Simulation summary

Compound  Symmetry  System  Functional  Remark  (S²σ/τ)_max at room temperature [×10¹⁰ W/(m K² s)]  (S²σ/τ)_max at T = 600 K [×10¹⁰ W/(m K² s)]  (S²σ/τ)_max at T = 900 K [×10¹⁰ W/(m K² s)]
monoclinic SrVO2(PO4)  P2_1/c  holes  r2SCAN + SOC  The holes are so heavy that they may hop rather than move in bands, which the calculation assumes  5.8  8.2  8.9